Computed values

Crystal & Space group & Case & Theory & Remark & Result \\
\hline
IGZO & R3m & Ir$_{Zn}$, ordered model, charge +3, no free-carrier scattering, 1e20 defects/cm³, averaged over directions & r2SCAN + T-matrix and Boltzmann transport & this method missed its lab check on dopants that give free carriers; the defect's scattering is probably a little low; the real, disordered material conducts heat much less well & κ$_{L}$ (300 K, boundary MFP 20 nm) 4.23 W/m·K; κ$_{L}$ (300 K, boundary MFP 100 nm) 6.53 W/m·K; κ$_{L}$ (300 K, boundary MFP 1000 nm) 10.6 W/m·K \\
β-Ga2O3 & C2/m & S on O's site, threefold (two octahedral Ga neighbors) O site, charge +2, S relaxed off the site, no free-carrier scattering, 1e20 defects/cm³, averaged over directions & r2SCAN + T-matrix and Boltzmann transport & this method missed its lab check on dopants that give free carriers; the defect's scattering is probably a little low & LTC at 300 K with the defect modelled solely by changes in interatomic force constants 14.8 W/m·K \\